compound, space group, theory, calculated electronic band gap [eV]
InAlNbTe5, P21, r2SCAN+rVV10, 0.00
InVTe₃, No. 166, HSE06+D3, 0.87
Zn₂ScGaS₅, No. 160, optB86b-vdW, 0.00
NiPdAu, No. 63, DFT-r2SCAN, 0.00
KBiTe, No. 166, HSE06 with spin-orbit coupling, 0.56
Ru(SCN)₂, No. 12, DFT-HSE06, 2.40
ZrAs₂O₅, No. 14, r2SCAN+rVV10, 3.51
Y12Fe5Pb, Immm, DFT (LDA), 0.00